crystal, symmetry, case, method, result
copper (Cu), No. 225, "atomic B adsorbate on the (111)-oriented surface, unreconstructed, B step (close-packed, triangular microfacet), vicinal (332), terrace width 11.7 Å, 1 B per 7.6 Å of step, B in a mid-terrace hcp hollow bonded to 3 terrace Cu", DFT (PBEsol), perpendicular distance d_⊥ above the bulk-terminated terrace 1.10 Å; minimum B-Cu distance 1.90 Å
elemental rhodium (Rh), No. 225, "Ag solute atom at the (111) surface, (332) vicinal, no reconstruction, step B (close-packed, triangular microfacet), 12.3 Å terraces, Ag_ad on the terrace (fcc hollow), 1 Ag/8.0 Å of step", DFT (PBEsol), perpendicular distance d_⊥ above the bulk-terminated terrace 2.10 Å; minimum Ag-Rh distance 2.68 Å